Calculated properties

We ran r²SCAN on a C dopant on a N site (next to 6 In) in YIn3N4 (No. 221) (25% C) and found that its DOS within ~0.4 eV of E_F is 0.343 states/eV per atom. When bcc Fe(111) (No. 229) (10.6 Å film) is calculated with GGA-PBEsol (remark: doubtful: it includes the strain energy of another functional's geometry), the surface energy σ is 3.22 J/m^2. Experiment gives Fe (bcc, Im-3m) a mean surface energy of 2.1 J/m².